orthorhombic UAu₂Al₂ (110) [#67] (8.5 Å thin film) was studied in GGA-PBEsol (remark: not the ground state), where its net magnetic moment μ equals 0.6 μB per atom. Within HISS, tetragonal TaCu₂Al (110) [#99] (8.0 Å thin film) (remark: doubtful: it includes the strain energy of another functional's geometry) is found to have a surface energy of 2.1 J m-2.